When Pt₂Si in contact with InGaAs₂(110) is calculated with r2SCAN, the interface energy is 0.714 J/m².
When TaSi₂ in contact with AlP(001) is calculated with r2SCAN, the interface energy is 1.68 J/m².
We ran r2SCAN on Tm in contact with ZnSe(110) and found that its interface energy is -3.63 J/m².
We ran r2SCAN on Ca in contact with InAs(110) and found that its interface energy is -3.35 J/m².